Calculated properties

Within r2SCAN, the bcc Mo(110)/Ti-terminated NaCl-type TiN(111) (7 atomic layers)/bcc Mo(110) stack (stack given from the bottom up, 10/9/10 in-plane cell matching, maximum strain 0.9%, parallel close-packed rows) (remark: an idealized interface) is found to have a lower Mo/TiN interfacial interlayer spacing of 2.34 Å, a shortest Mo-N distance across the bottom TiN/Mo interface of 3.58 Å and a shortest Mo-Ti distance across the bottom TiN/Mo interface of 2.72 Å. Lu4Ru7Ge6 (Im-3m, cubic) (at the r2SCAN equilibrium geometry) was studied in HSE06 + Boltzmann transport with a constant relaxation time (remark: the same calculation in r2SCAN missed its lab check on Hall coefficients for a constant mean free path; the mean Hall coefficient's sign depends on the scattering that is assumed), where its ordinary Hall effect (OHE) coefficient at 295 K (weak field, negative for electrons) equals 0.319 ×10⁻¹⁰ m³/C. the reaction cyclo[C(CH2CH3)(SiCl3)CHCHCHCH]* → cyclo[C(CH2CH3)(SiCl2)CHCHCHCH]* + Cl* on Si-terminated NiSi2(111) was studied in r2SCAN+rVV10//rev-vdW-DF2 (remark: the same calculation in rev-vdW-DF2 missed its lab check), where its forward barrier E_a,fwd, referenced to the adsorbed reactant equals 1.43 eV and its transition-state energy referenced to the vapour-phase reactant equals 0.36 eV. Within PBEsol, the 8-formula-unit SrTiO3 perovskite supercell with 1 La substituted for Sr and 1 Sc for Ti (one quasi-random cell, stress-free, space group R3, pseudocubic axes a ≤ b ≤ c) (remark: not checked against measurements; the cell is polar, so this may be a frozen ferroelectric's response; omits the quantum motion that keeps real SrTiO3 non-polar; includes local shifts around the defects) is found to have an ionic polarization P_ion (nominal charges) of 16.6 μC/cm². Within PBEsol, Fe:HfO2 in the non-polar Pbcn phase, with Fe on 6.25% of cation sites and compensating V_O on 1.56% of O sites (cell and ions relaxed to zero stress, single Hf30Fe2O63 SQS cell) (remark: not checked against measurements) is found to have a theoretical energy gap (counting any defect levels) of 0.9 eV. Within r2SCAN+rVV10, an isolated slab with 6 metal-atom layers built from bulk ferroelectric Pca21 Hf0.5Zr0.5O2 in the (100) orientation (polar axis c, Hf and Zr in alternate planes, 1×2 cell, bare, doped with 2 Y for Hf and 1 O vacancy per 51 Å² cell, dopants in the second cation layer at the face with the lower vacuum level before doping) (remark: not checked against measurements; the doped film is only metastable; the k-mesh can miss a band edge) is found to have an ionisation energy (face with the higher vacuum level before doping) of 7.59 eV, an ionisation energy (face with the lower vacuum level before doping) of 7.00 eV, an electron affinity (face with the higher vacuum level before doping) of 3.94 eV, an electron affinity (face with the lower vacuum level before doping) of 3.36 eV and a theoretical energy gap (counting any surface states) of 3.6 eV. antipolar orthorhombic (Pbca) ZrO2 with Ti on 6.25% of the cation sites (clamped to the polar phase's (111) plane at +2% biaxial strain, in its own lowest orientation, one quasi-random Zr30Ti2O64 cell) was studied in PBEsol (remark: not checked against measurements), where its shortest cell edge in the pseudocubic setting equals 5.053 Å, its intermediate pseudocubic lattice parameter equals 5.095 Å and its longest edge of the pseudocubic cell equals 5.281 Å. The point defect Hg(Si) in β-trisilicon tetranitride (total spin moment of 1 μB in the -3 charge state and 0 μB in the -4 charge state) was studied in HISS (remark: it has rearranged away from the named sites; one charge is never the lowest (negative U); an unsure charge correction; such values missed their lab check), where its Franck–Condon relaxation energy in charge state -3 after a vertical transition from charge state -4 equals 1.04 eV, its Huang–Rhys factor on the q = -3 potential energy surface, starting from the q = -4 structure equals 48, its effective phonon energy at charge -3, -3/-4 configuration coordinate equals 18 meV, its Franck–Condon relaxation energy in charge state -4 after a vertical transition from charge state -3 equals 1.07 eV, its Huang–Rhys factor on the q = -4 potential energy surface, starting from the q = -3 structure equals 49 and its effective phonon energy at charge -4, -3/-4 configuration coordinate equals 18 meV. An O atom (bonded to 2 In and 1 Ga; 3.08 Å from the defect) at interstitial H (charge +1; as a hydroxyl; nearest metals Zn at 2.5 Å, In at 2.6 Å, Ga at 3.0 Å, In at 3.0 Å and In at 3.2 Å) in amorphous InGaZnO4 (a-InGaZnO4) was studied in HSE06 on r2SCAN geometries (remark: such values missed their lab check; a learned potential made the glass; includes a lasting rearrangement of the glass), where its C_Q(¹⁷O) equals 4.70 MHz. the aqueous half-reaction [RuOF4(OH)]⁻ + 2 H⁺ + 2 e⁻ ⇌ [RuF4(OH)(H2O)]⁻ was studied in PBE0-D3(BJ)/SMD//B3LYP-D4 with 12 explicit outer waters (remark: the method's mean absolute error on like measurements is 0.19 V; a closed shell was kept, though an open one is lower), where its E° vs SHE equals 1.75 V. Within scalar-relativistic r2SCAN, an isolated neutral Cl–Ge atom pair (lowest unrestricted SCF solution located) is found to have a total spin squared ⟨S²⟩ at an interatomic distance of 1.1 Å of 0.76, a total spin squared ⟨S²⟩ at an interatomic distance of 1.2 Å of 0.76, a total spin squared ⟨S²⟩ at an interatomic distance of 1.3 Å of 0.76, a total spin squared ⟨S²⟩ at an interatomic distance of 1.4 Å of 0.76, a total spin squared ⟨S²⟩ at an interatomic distance of 1.5 Å of 0.76 and a total spin squared ⟨S²⟩ at an interatomic distance of 1.6 Å of 0.76. Within HSE06, the point defect Vac(Si) in zirconium(IV) silicate (I4_1/amd, tetragonal) (charge -3, spin 1/2, about Cs symmetry, nucleus: Zr with 8 O at 1.91 to 2.37 Å, 4.52 Å from the atom with the most spin) (remark: this charge is never the stable one; the sign means little, as η is near 1) is found to have a ⁹¹Zr nuclear quadrupole coupling constant (NQCC) of -43.8 MHz and a η_EFG of 0.99.